| formula | symmetry | functional | formation energy [eV/atom] | experiment |
|---|---|---|---|---|
| otavite (cadmium(II) carbonate) | R-3c | BEEF-vdW, with its ensemble's spread | -1.37 | formation enthalpy = -747 kJ/mol (G0_1, 298 K) |